Simulation summary

compound, method, remark, Cahill minimum lattice thermal conductivity at 300 K [W/m-K], Cahill-Pohl minimum thermal conductivity at high temperature [W/m-K], longitudinal sound speed c_L [km/s], shear wave velocity [km/s]
"Si–Ca–Al–O–N glass (30.6 at.% Si, 10.5 at.% Ca, 2.6 at.% Al, 18 at.% O and 38.3 at.% N)", r²SCAN+rVV10, a learned potential made the glass, 1.3, 1.8, 7.99, 4.54
"Si–Zr–Ta–O glass (12.4 at.% Si, 9.8 at.% Zr, 9.5 at.% Ta and 68.3 at.% O)", r²SCAN+rVV10, a learned potential made the glass, 0.86, 0.94, 4.64, 2.59